Computed values

1. hexagonal NbNi6Al in P-6m2, hexagonal: r²SCAN ε″ (interband, 3 eV) 22, ε″ (interband, 5 eV) 8.0
2. NbCoPd in Cmcm: r²SCAN ε″ (interband, 3 eV) 29, ε″ (interband, 5 eV) 10